First-principles data

Within anisotropic Eliashberg theory in r2SCAN, tetragonal TiSiS (space group P4/nmm, #129) is found to have an anisotropic Eliashberg T_c (r2SCAN) of 0.0 K. Within anisotropic Eliashberg theory in r2SCAN, rhombohedral lithium silicide (Li5Si2) (space group R-3m, #166) is found to have an anisotropic Eliashberg T_c (r2SCAN) of 0.0 K.